Computed values

Q: What does r2SCAN meta-GGA give for Zr5In3 in P6_3/mcm, No. 193?
A: The formation energy per atom is -0.34 eV per atom.

Q: What does an estimate of Ce³⁺'s light (r2SCAN+U ΔSCF and a learned potential's force constants, scaled to measurement) give for Cs3Sr2H7 in I4/mmm, No. 139?
A: The est. Ce(III) 5d-to-4f transition energy in emission is 2.10 eV.

Task: estimate the r2SCAN meta-GGA result for the (10-17) surface plane of Y2PS in R-3m, No. 166.
Answer: workfunction 3.25 eV

Q: What does r2SCAN meta-GGA give for the (10-10) surface plane of Sc2InTe in P6_3/mmc, No. 194?
A: The r2SCAN molecular adsorption energy of NH3 is -1.14 eV.

Q: What does r2SCAN meta-GGA give for ScHf4TaGe4 in P4/m, No. 83?
A: The bulk modulus B is 143 GPa.

Task: estimate the HSE06 hybrid DFT result for Bi4Ge3O12 in I-43d.
Answer: computed VBM–CBM gap 4.96 eV
Measurements on Bi4Ge3O12 (I-43d) find a band gap of 4.1 eV (eulytite, 298 K, approximate value).

Task: estimate the r2SCAN meta-GGA result for the (101) surface plane of Ag2HgGeTe4 in I-4, No. 82 (remark: on the Te side of (101), next to Hg and Te).
Answer: r2SCAN H2(g) dissociative chemisorption barrier 1.057 eV, H2 dissociated-state energy with the fragments next to each other (r2SCAN meta-GGA) 0.74 eV and TS energy for H2 bond scission calculated with the r2SCAN meta-GGA 1.06 eV

Task: estimate the r2SCAN+rVV10 result for BiPd2SbS2 in P2_1, No. 4.
Answer: formation energy per atom -0.44 eV per atom